When [Zn(C3H4N2)2(OH)(H2O)]+ in aqueous media (tetrahedral, singlet, ligand bound by 2 ring N, protonated at ring N ×2; ligand, in any protonation state: imidazole) is calculated with B3LYP-D4/C-PCM with 12 explicit outer waters, the average distance between Zn and the coordinating ring N of the ligand is 2.007 Å, the mean Zn–O(hydroxo) distance is 1.947 Å, the mean Zn–O(water) bond distance is 2.040 Å, the number of solute–H···OH₂ hydrogen bonds to the outer waters is 4 and the hydrogen-bond number NHB (donor: outer waters, acceptor: solute) is 2.